compound  case  theory  remark  result
the reaction Al(EtCp)I* → Al(EtCp)* + I* on Al-terminated Ni2Al3(10-11)  -  RPBE//rev-vdW-DF2  this method puts whole depositions too far uphill  ΔE_rxn (species adsorbed separately) -0.81 eV
reaction Al(N(CH3)2)* → Al* + N(CH3)2* on Al/Cu-terminated θ-CuAl2(101)  -  RPBE//rev-vdW-DF2  this method puts whole depositions too far uphill  ΔE_rxn (species adsorbed separately) 0.00 eV
GeO2 glass  reaction Ge-O + HBr → Ge-Br + H-O of one molecule with one Ge-O bond, for one representative 1.76 Å Ge–O bond, attacked Ge coordinated by 4 O, leaving O by 2 Ge, Ge–O–Ge angle 116°  r2SCAN on r2SCAN+rVV10 geometries  the same calculation in r2SCAN+rVV10 missed its lab check on reaction energies; a learned potential made the glass; the attacked bond doesn't fully break  product-state energy with the free molecule plus empty glass as the zero of energy (negative = more stable) 0.77 eV
reaction Ni(PF3)* → Ni* + PF3* on Ni/Si-terminated NiSi(010) (axes b < a < c)  -  rev-vdW-DF2  this method puts whole depositions too far uphill  ΔE_rxn (species adsorbed separately) 0.45 eV
hydroxylated m-ZrO2(-111) with 4.5 bridging OH groups per nm²  reaction O-Zr(NEtMe)3* + OH → O-Zr(NEtMe)2(OH)* + NEtMe (ligand's substitution by a radical; following O-H* + Zr(NEtMe)4 → O-Zr(NEtMe)3* + HNEtMe; the grafted Zr is bonded to two O of the surface), periodic surface cell, 1.33 nm²  r2SCAN+rVV10  not checked against measurements  energy of the separated products relative to the separated reactants -1.93 eV
SiH3CH3* → SiH2CH3* + H* on the Si-terminated CoSi2(111) surface with 5.4 CH3/nm² preadsorbed  cell cross-section 1.12 nm^2  r2SCAN+rVV10//rev-vdW-DF2  not checked against measurements; the surface itself rearranges  ΔE_rxn (species adsorbed separately) -1.03 eV
elementary step CCHCH2CHCCHCH2CO* + * → CCHCH2CHCCHCHCO* + H* on Pt(111)  -  r2SCAN+rVV10//rev-vdW-DF2  not checked against measurements  ΔE_rxn (species adsorbed separately) -0.28 eV
reaction Al(N(CH3)2)3Cl* → Al(N(CH3)2)3* + Cl* on Al/Cu-terminated η2-CuAl(001) (axes b < c < a)  -  optB88-vdW//rev-vdW-DF2  this method puts whole depositions too far uphill  ΔE_rxn (species adsorbed separately) 0.25 eV
reaction Rh(EtCp)(cod)* + O* → Rh(cyclo[C(CHCH3)CHCHCHCH])(cod)* + OH* on Rh(100)  cod: 1,5-cyclooctadiene  RPBE//rev-vdW-DF2  this method puts whole depositions too far uphill; an adsorbed state has a lower form, perhaps behind a barrier; an adsorbate's ring lies on the surface, and has nearly left its metal  ΔE_rxn (species adsorbed separately) -0.68 eV
CH3OH* + O* → CH3O* + OH* on Ru(10-15) predosed to 8.9 O per nm²  cell cross-section 1.35 nm^2  optB88-vdW//rev-vdW-DF2  not checked against measurements; the layer rearranges into a higher form than its reference, and a lower one may exist; the search may have missed a lower arrangement of the layer  ΔE_rxn (species adsorbed separately) -0.31 eV
hydroxylated monoclinic HfO2(-111), with 2.3 terminal OH and 2.3 bridging OH per nm²  reaction O-H* + Cu(hfac)(vtms) → O-Cu(vtms)* + Hhfac (first ligand exchange; vtms = vinyltrimethylsilane), 1.31 nm² cell  HSE06-D3(BJ)//r2SCAN+rVV10  not checked against measurements  energy of the separated products relative to the separated reactants 0.46 eV; reaction energy ΔE, separated reactants → separated products, at the most favorable site found -0.40 eV; energy of reaction from isolated reactants to adsorbed products, before any product desorbs -0.18 eV; E_des (product) 0.64 eV
adsorbate-free AlN(10-10)  reaction Si2Cl6 → SiCl3* + SiCl3* (dissociative adsorption; SiCl3 = trichlorosilyl), periodic surface cell, 0.93 nm²  ωB97M-V//r2SCAN+rVV10  not checked against measurements  energy of reaction, from isolated reactants to product -3.65 eV
Al3O3N glass  reaction Al-N + NH3 → Al-NH2 + H-N of one molecule with one Al-N bond, 3 typical bonds, averaged  r2SCAN on r2SCAN+rVV10 geometries  the same calculation in r2SCAN+rVV10 missed its lab check on reaction energies; a learned potential made the glass; the search is unsure in glasses with a metal; at some sites the attacked bond doesn't fully break; at some sites it includes a lasting rearrangement of the glass  product-state energy with the free molecule plus empty glass as the zero of energy (negative = more stable) 2.09 eV
reaction SiH3CH3* → CH3* + SiH3* on Ru/Si-terminated CsCl-type RuSi(110) precovered with 2.1 tmm per nm²  0.97 nm² cell, tmm: trimethylenemethane  r2SCAN+rVV10//rev-vdW-DF2  not checked against measurements; it may split as it lands  ΔE_rxn (species adsorbed separately) 0.43 eV
the reaction Al(N(CH3)2)3* + ZrI4* → Al(N(CH3)2)3I* + ZrI3* on Al-terminated D023-ZrAl3(110)  -  rev-vdW-DF2  this method puts whole depositions too far uphill  ΔE_rxn (species adsorbed separately) 0.77 eV
a-SiO2 (1.4 free OH nm⁻²)  etch step (*O)3Si(OH) + H2O(g) → (*O)2Si(OH)2 + *OH (H2O breaking the Si-O back bond, with a neighbouring group of the surface as the proton's relay), Si center with Si-O distances of 1.62, 1.64, 1.64 and 1.66 Å before reaction, 1.64 Å bond cleaved, 1.45 nm² simulation cell  r2SCAN+rVV10  not checked against measurements; one patch of a glass that a learned potential made; one site of one small amorphous model; other bonds change too; the surface is metastable, as it has a lower form  ΔE_rxn from isolated reactants to product -1.06 eV
glassy phosphosilicate network of composition Si32P4O74 with 0.125 P atoms per Si  reaction P-O + HBr → P-Br + H-O of one molecule with one P-O bond, one bond, 1.58 Å, low-TS and low-product site, attacked P: 4 O, leaving O: 1 P, 1 Si, at 143° to the bond  rev-vdW-DF2 on r2SCAN+rVV10 geometries  the same calculation in r2SCAN+rVV10 missed its lab check on reaction energies; the glass is a bond-switching model  product-state energy with the free molecule plus empty glass as the zero of energy (negative = more stable) -0.16 eV
conversion of adsorbed CHCHCHC and adsorbed oxygen into adsorbed CCHCHC and adsorbed OH on Ir(100)  -  rev-vdW-DF2  not checked against measurements  ΔE_rxn (species adsorbed separately) -0.23 eV
the reaction Si2H6* → 2 SiH3* on Mo(110) precovered with 2.3 (Cp) per nm²  1.75 nm² cell  optB88-vdW//rev-vdW-DF2  not checked against measurements; an adsorbed state may be short-lived; it may split as it lands  ΔE_rxn (species adsorbed separately) -3.83 eV
reaction Ti(CH3)Cp2* → Ti(CH3)(Cp)* + (Cp)* on N/Ti-terminated TiN(100)  -  r2SCAN+rVV10//rev-vdW-DF2  this method puts whole depositions too far uphill  ΔE_rxn (species adsorbed separately) -0.16 eV
fivefold-coordinated site on the α-AlF3 (01-12) surface  ligand transfer F* + SiBr4 → Br* + SiFBr3, which hands Br to a top Al atom (originally bonded to 5 F), 1.92 nm^2 surface supercell  r2SCAN+rVV10  not checked against measurements; the ligand ends on another atom  ΔE (separated reactants → separated products) -0.17 eV; reaction energy of the product desorption step 0.35 eV
SiHI2–H bond-breaking step SiH2I2* → SiHI2* + H* on Ni-terminated δ-Ni2Si(100) (b < a < c) with 5.7 Cl nm⁻² preadsorbed  cell cross-section 1.05 nm^2  optB88-vdW//rev-vdW-DF2  not checked against measurements; an adsorbed state may be short-lived; it may split as it lands  ΔE_rxn (species adsorbed separately) -0.47 eV
elementary step RhCl2* → RhCl* + Cl* on RhAl(110) (Al/Rh termination, CH precoverage 7.9 nm⁻²)  cell cross-section 1.01 nm^2  rev-vdW-DF2  this method puts whole depositions too far uphill; the surface itself rearranges; the search may have missed a lower arrangement of the layer  ΔE_rxn (species adsorbed separately) 0.34 eV
bare GaP(110) slab  etch step *PH2 + *PH → *P + PH3(g) (PH3 forming from PH2 and a neighbouring PH; once the site has reacted with 3 HCl), supercell cross-section 1.25 nm²  r2SCAN+rVV10  not checked against measurements; other bonds change too; the initial surface may have a lower form  reaction energy (to the separated products, at the best site found) 0.93 eV